DFT results

Within SevenNet-l3i5 (machine-learned potential), TaNbCr$_{2}$Al$_{2}$C$_{2}$ in P3m1 (remark: without LO-TO splitting) is found to have a highest zone-center phonon frequency of 593 cm⁻¹.